Computed values

When the (210) surface of La4Ga6O15 (Ima2) is calculated with DFT (r2SCAN), the surface energy per unit area is 1.25 J/m².

When La4RuGaTe2(01-12) surface (R-3m) is calculated with DFT (r2SCAN), the surface energy per unit area is 0.69 J/m².

We ran DFT (r2SCAN) on ZnGa5ZrN7(101) surface (P21) and found that its surface energy per unit area is 1.68 J/m².

When TbNiIn (P-62m) is calculated with DFT (r2SCAN), the density is 9.20 g cm⁻³, the energy relative to competing phases is 5 meV/atom and the N(EF) is 0.93 per eV per atom.

We ran hybrid DFT (HSE06) on AgScCl4 (Cmmm) and found that its calculated E_gap is 3.25 eV.

We ran DFT (r2SCAN) on bcc Ta and found that its density is 16.65 g cm⁻³, its energy relative to competing phases is 9 meV/atom, its energy of cohesion is 7.96 eV per atom and its N(EF) is 1.23 per eV per atom. As measured, it has a density of 16600 kg/m³ (at STP) and a cohesive energy of 781 kJ/mol (bcc, heat of atomization at 298 K).

We ran DFT (r2SCAN) on V2Fe3Co4Pd9 (P4/mmm) and found that its formation enthalpy is -0.12 eV per atom.

We ran r²SCAN+rVV10 on w-BN(10-10) surface and found that its surface energy per unit area is 2.49 J/m².

We ran DFT (r2SCAN) on Zr5Nb3N8 (Im-3m) and found that its density is 7.62 g cm⁻³, its energy relative to competing phases is 93 meV/atom, its energy of cohesion is 7.01 eV per atom and its N(EF) is 0.34 per eV per atom.

We ran r²SCAN+U ΔSCF, scaled to measurement on Cs2KYH4F2 (I4/mmm) and found that its estimated lowest 4f→5d absorption energy of Ce³⁺ is 2.16 eV.

When orthorhombic LaLuO3(010) surface is calculated with DFT (r2SCAN), the valence band maximum below the vacuum level is 5.46 eV.

We ran DFT (r2SCAN) on FeAl3Sb4(114) surface (P-4m2) and found that its surface energy per unit area is 0.62 J/m².

We ran hybrid DFT (HSE06) on Bi3SbTeSe3S4 (Cm) and found that its calculated E_gap is 1.14 eV.

We ran DFT (r2SCAN) on YZnF5 (C2/c) and found that its calculated direct band gap is 5.92 eV.

When NiHf(BO3)2(10-17) surface (R-3) is calculated with r²SCAN+U, the surface energy per unit area is 1.11 J/m².

We ran DFT (r2SCAN) on the (201) surface of FeAl2B2 (P4/mbm) (remark: on (201), O next to Al and Fe, H to B) and found that its DFT-r2SCAN energy of side-by-side H2O dissociation products is -1.68 eV.

We ran DFT (r2SCAN) on FeSi2 (P4/mmm) (remark: the magnetic order is undecided) and found that its maximum magnetic moment on an individual atom is 0.18 Bohr magnetons, its magnetization is 0.05 T, its magnitude of the spin polarisation P at the Fermi energy is 73 % and its energy of the lowest non-ferromagnetic order relative to the ferromagnetic state is 0.0 meV per magnetic atom.

When the (311) surface of ThCu4Ag (F-43m) is calculated with the study of adsorption in BEEF-vdW (on RPBE's structures), the Bayesian error estimate σ for the adsorption energy of carbon (BEEF-vdW) is 0.31 eV.

When MgAl2Te4 (I-4) is calculated with r²SCAN+rVV10, the shear modulus G is 17 GPa and the Young's modulus (Y) is 44 GPa.

When NaGdZn6Ni12O32 (Cm) is calculated with r²SCAN+U, the B0 is 162 GPa.

When Sc23SnSe24S24 (P1) is calculated with DFT (r2SCAN), the density is 4.07 g cm⁻³, the energy relative to competing phases is 81 meV/atom and the energy of cohesion is 4.80 eV per atom.

We ran hybrid DFT (HSE06) on LiCuGaAlS4 (P2221) and found that its calculated E_gap is 3.20 eV.

We ran first-order quasi-harmonic phonons in HSE06+D3 (with r²SCAN's k-mesh correction) on Mg5SeS4 (R3m) and found that its HSE06 equilibrium volume at 300 K with phonon contributions is 17.56 Å³/atom and its absolute ratio of negative- to positive-Grüneisen mode contributions to thermal expansion at 300 K (HSE06) is 0.00 %.

We ran DFT (r2SCAN) on Ni2RhAu2Zn3Ga (I4mm) and found that its shear modulus G is 46 GPa and its Young's modulus (Y) is 126 GPa.

We ran DFT (r2SCAN) on Li3As4O12 (C2/m) and found that its shear modulus G is 46 GPa and its Young's modulus (Y) is 117 GPa.

We ran r²SCAN+rVV10 on Y3AlO6 (Cmc21) and found that its density is 5.00 g cm⁻³, its energy relative to competing phases is 21 meV/atom and its energy of cohesion is 7.18 eV per atom.

We ran the study of doping limits (r²SCAN+rVV10, against HSE06's band edges) on Ba2CdZnTe4 (I-42m) and found that its p-type doping limit relative to the valence band maximum is -0.27 eV and its n-type doping limit below the conduction band minimum is 0.57 eV.

When LiCa9PbCuNi4Si8O32 (P1) is calculated with DFT (r2SCAN), the formation enthalpy is -2.73 eV per atom.

When Hf4Pb2C3 (P-6m2) is calculated with DFT (r2SCAN), the magnetization M is 0.00 Bohr magnetons per atom.

When NaGaTaN3 (P63mc) is calculated with DFT (r2SCAN), the density is 7.37 g cm⁻³, the energy relative to competing phases is 72 meV/atom and the energy of cohesion is 5.26 eV per atom.

We ran DFT (r2SCAN) on MnFe6Co4Al (Pmma) and found that its maximum magnetic moment on an individual atom is 3.36 Bohr magnetons, its magnetization is 0.00 T, its magnitude of the spin polarisation P at the Fermi energy is 0.00 % and its energy of the lowest non-ferromagnetic order relative to the ferromagnetic state is -11 meV per magnetic atom.

When SC16 GaAs (Pa-3) is calculated with DFT (r2SCAN), the formation enthalpy is -0.29 eV per atom. When GaAs (F-43m) is measured, the formation enthalpy is -71 kJ/mol.